Simulation summary

Q: What does TASK give for interstitial H in the Al2O3/Si(001) interface region (1.0 Å into the amorphous Al2O3 from interface 2, the lower (001) face of Si against Al2O3, bonded to 1 O at charge +1, bonded to 1 Si at charge -1) (remark: one site in one model; one charge is only metastable; its rebonding leaves an atom further out short of a bond; the same calculation in HSE06 missed its lab check)?
A: The (+1/0) charge transition level above the Si VBM is 1.63 eV.

Q: What does DFT-HSE06 give for interstitial O near the interface of Hf0.5Zr0.5O2/SiO2 on Si(001) (0.7 Å into the amorphous SiO2 from interface 2, the first interface of SiO2 with Hf0.5Zr0.5O2, bonded to 1 Hf + 2 Zr at charge 0, bonded to 1 Hf + 2 Si at charge -2) (remark: one site in one model; a metastable level; the defect moves or rebonds away from this site; its depth differs with its charge; this method missed its lab check)?
A: The (0/-1) charge transition level above the Si VBM is 0.24 eV, the trap level depth E_c − E_t for the 0/-1 transition, relative to E_c of silicon is 0.89 eV, the thermodynamic transition level ε(0/-1) relative to the valence band maximum of amorphous SiO2 is 3.71 eV, the thermodynamic transition level (0/-1), energy below the conduction band minimum of amorphous SiO2 is 3.76 eV, the thermodynamic transition level ε(0/-1) relative to the valence band maximum of amorphous Hf0.5Zr0.5O2 is 3.36 eV and the thermodynamic transition level (0/-1), energy below the conduction band minimum of amorphous Hf0.5Zr0.5O2 is 1.95 eV.

Q: What does TASK give for a regular Si-Si bond with 2 added Cl atoms near the nitrided SiO2/Si(001) interface (1.2 Å into the Si from interface 1) (remark: one site in one model; the passivant doesn't stay bonded at the defect; the defect moves or rebonds away from this site; the same calculation in HSE06 missed its lab check)?
A: The (0/-2) charge transition level above the Si VBM is 0.75 eV.

Task: estimate the HISS result for V_Si near the Si3N4/Si(001) interface (3.8 Å into the Si from interface 1, at a site bonded to 4 Si) (remark: one site in one model; a metastable level in HSE06; the defect moves or rebonds away from this site; includes a wider rearrangement of the stack; the carrier is trapped on other atoms nearby; not converged with the cell's size; the same calculation in HSE06 missed its lab check).
Answer: (+1/0) charge transition level above the Si VBM 0.04 eV

Q: What does HISS give for the nitrogen vacancy with added fluorine near the interface between Si2N2O and (001) silicon (0.2 Å into the Si from interface 1) (remark: one site in one model; one charge is only metastable; the same calculation in HSE06 missed its lab check)?
A: The (0/-1) charge transition level above the Si VBM is 2.20 eV, the (0/-2) charge transition level above the Si VBM is 2.07 eV and the (-1/-2) charge transition level above the Si VBM is 1.93 eV.

Q: What does HISS give for V_O+H near the interface of the HfO2/SiO2/Si(001) stack (model 2) (0.8 Å into the amorphous SiO2 from interface 1, the upper (001) face of Si against SiO2) (remark: one site in one model; a metastable level in HSE06; the passivant doesn't stay bonded at the defect; includes a wider rearrangement of the stack; the same calculation in HSE06 missed its lab check)?
A: The (+1/0) charge transition level above the Si VBM is 1.00 eV.

Task: estimate the DFT-r2SCAN result for a V_Si-3H complex near the Si4O5N2/Si(001) interface (3.4 Å into the Si from interface 1) (remark: one site in one model; the same calculation in HSE06 missed its lab check).
Answer: (0/-1) charge transition level above the Si VBM 0.71 eV

Task: estimate the TASK result for interstitial H near the interface of HfO2 on Si(001) (0.6 Å into the amorphous HfO2 from interface 2, the lower (001) face of Si against HfO2, bonded to 1 O at charge +1, bonded to 1 Si at charge -1) (remark: one site in one model; the same calculation in HSE06 missed its lab check).
Answer: (+1/-1) charge transition level above the Si VBM 0.45 eV

Q: What does DFT-HSE06 give for interstitial H near the interfaces of the ZrO2/SiO2 stack on Si(001) (0.7 Å into the amorphous SiO2 from interface 2, the first interface of SiO2 with ZrO2, bonded to 1 O at charge +1, bonded to 1 Zr at charge -1) (remark: one site in one model; one charge is only metastable; the H stays a proton, with its electrons on the stack's own atoms; this method missed its lab check)?
A: The (+1/0) charge transition level above the Si VBM is 2.61 eV, the trap level depth E_c − E_t for the +1/0 transition, relative to E_c of silicon is -1.48 eV, the thermodynamic transition level ε(+1/0) relative to the valence band maximum of amorphous SiO2 is 6.13 eV, the thermodynamic transition level (+1/0), energy below the conduction band minimum of amorphous SiO2 is 1.35 eV, the thermodynamic transition level ε(+1/0) relative to the valence band maximum of amorphous ZrO2 is 5.70 eV and the thermodynamic transition level (+1/0), energy below the conduction band minimum of amorphous ZrO2 is -0.63 eV.